Crystal; Functional; Remark; log10 k_des (s⁻¹) at 200 °C; log10 k_des (s⁻¹) at 300 °C; log10 k_des (s⁻¹) at 400 °C
CH₃Br/Mo(111); detailed balance with unit sticking on optB88-vdW//rev-vdW-DF2; the same calculation in rev-vdW-DF2 missed its lab check on binding energies; 7.3; 8.5; 9.4